O6STe [P-1] by r2SCAN+U+rVV10 -> net magnetic moment μ 0.00 μB/atom
intermetallic MgNi2Bi [P3] by r2SCAN+rVV10 (remark: the magnetic order is undecided) -> net magnetic moment μ 0.17 μB/atom
FeHf2ZrN5 [Cm] by r2SCAN meta-GGA -> net magnetic moment μ 0.00 μB/atom
SrLa2MoO7 [P21/c] by HSE06 hybrid DFT -> net magnetic moment μ 0.00 μB/atom
bismuth antimonide (Bi2Sb) [R-3m] by r2SCAN+rVV10 -> net magnetic moment μ 0.00 μB/atom
AgAl2O4 [Pnnm] by r2SCAN meta-GGA -> net magnetic moment μ 0.00 μB/atom
hollandite KO8Ru4 by r2SCAN meta-GGA -> net magnetic moment μ 0.00 μB/atom
niobium molybdenum oxide (NbMoO2) [Cmc2_1] by r2SCAN meta-GGA (remark: the magnetic order is undecided) -> net magnetic moment μ 0.18 μB/atom
intermetallic Ca3RhBi3 [Cmcm] by r2SCAN meta-GGA -> net magnetic moment μ 0.00 μB/atom
copper molybdenum oxide (CuMoO4) [Pnma] by r2SCAN+U+rVV10 -> net magnetic moment μ 0.00 μB/atom
magnesium indium zirconium nitride (MgInZrN3) [P6_3mc] by r2SCAN meta-GGA -> net magnetic moment μ 0.00 μB/atom
lithium manganese oxide (LiMn2O3) [P-1] by r2SCAN+U -> net magnetic moment μ 0.00 μB/atom
bismuth niobium oxide (Bi2NbO5) [P2] by r2SCAN+rVV10 -> net magnetic moment μ 0.00 μB/atom
Fe2LiN6YZr2 [Cm] by r2SCAN meta-GGA -> net magnetic moment μ 0.00 μB/atom
CaCuMgSe4V [P-1] by r2SCAN meta-GGA (remark: the magnetic order is undecided) -> net magnetic moment μ 0.10 μB/atom
potassium magnesium phosphide (KMgP) [P4/nmm] by r2SCAN+rVV10 -> net magnetic moment μ 0.00 μB/atom
AsBF6 [P-1] by r2SCAN+rVV10 -> net magnetic moment μ 0.00 μB/atom
In3S4Sb [P4/mmm] by r2SCAN+rVV10 -> net magnetic moment μ 0.00 μB/atom
Mn13O24P2 [I4_122] by r2SCAN+U -> net magnetic moment μ 1.36 μB/atom
Sc3B4C [C2/m] by r2SCAN meta-GGA (remark: the magnetic order is undecided) -> net magnetic moment μ 0.01 μB/atom
Ca5Ni16H19 [P4/mmm] by r2SCAN meta-GGA -> net magnetic moment μ 0.15 μB/atom
Y5In3 [P63/mcm] by r2SCAN meta-GGA -> net magnetic moment μ 0.00 μB/atom
scandium zirconium nitride (ScZrN) [I-4m2] by r2SCAN meta-GGA -> net magnetic moment μ 0.00 μB/atom
O4SiTl4 [P2_13] by r2SCAN meta-GGA -> net magnetic moment μ 0.00 μB/atom
barium niobium cobalt arsenide (BaNb2Co2As4) [P-6m2] by r2SCAN meta-GGA -> net magnetic moment μ 0.00 μB/atom
erbium nickel scandium oxide (ErNi2ScO5) [Cmcm] by r2SCAN+U (remark: 4f moments left out) -> net magnetic moment μ 0.00 μB/atom
rubidium titanium cadmium arsenide (RbTiCdAs2) [Pbcm] by r2SCAN meta-GGA (remark: the magnetic order is undecided) -> net magnetic moment μ 0.06 μB/atom
HgSb2S [R3m] by rev-vdW-DF2 -> net magnetic moment μ 0.00 μB/atom
ordered Hg0.6Cd0.4Te [I-4m2] by r2SCAN+rVV10 -> net magnetic moment μ 0.00 μB/atom
lanthanum bismuth palladium sulfide (LaBiPdS5) [Pc] by r2SCAN+rVV10 -> net magnetic moment μ 0.00 μB/atom
gadolinium scandium oxide (GdSc3O6) [Pcca] by r2SCAN meta-GGA -> net magnetic moment μ 0.00 μB/atom
thorium cadmium arsenide (Th5CdAs4) [R3m] by r2SCAN+rVV10 (remark: the magnetic order is undecided) -> net magnetic moment μ 0.05 μB/atom